First-principles data

InBAl₂Sb₂As₂ (Pmm2) was studied in DFT (PBEsol), where its DOS within ~0.4 eV of E_F equals 0.075 states/eV per atom.
Within DFT (PBEsol), ordered Sn₀.₁₂₅Ge₀.₁₂₅Si₀.₇₅ (P3m1) (periodic 3/3 multilayer) is found to have a DOS within ~0.4 eV of E_F of 0.118 states/eV per atom.
ZrTaSi₂ (Pmn2₁) was studied in vdW-DF-cx, where its DOS within ~0.4 eV of E_F equals 0.447 states/eV per atom.
LaSiGe (P2/c) (periodic 2/2 multilayer) was studied in DFT (PBE), where its DOS within ~0.4 eV of E_F equals 0.506 states/eV per atom.
Within DFT (r2SCAN), CrFeN₂ (P3m1) is found to have a DOS within ~0.4 eV of E_F of 0.641 states/eV per atom, an electron spin polarization in an energy window around E_F of -17.86 % and a maximum local spin moment of 2.810 Bohr magnetons.
Within DFT (r2SCAN), HfCo₂ (Fd3̄m) is found to have a DOS within ~0.4 eV of E_F of 1.252 states/eV per atom.
Within optB88-vdW, HfMoC₂ (P3̄m1) is found to have a DOS within ~0.4 eV of E_F of 0.411 states/eV per atom.
Measurements on Ni3Fe (Pm-3m) find an ordered moment of 2.97 μB (Cu3Au type (L1_2), for Fe, 298 K, neutron diffraction and magnetization). Within revPBE, L12 Ni₃Fe (Pm3̄m) is found to have a DOS within ~0.4 eV of E_F of 0.820 states/eV per atom, an electron spin polarization in an energy window around E_F of -59.55 % and a maximum local spin moment of 2.890 Bohr magnetons.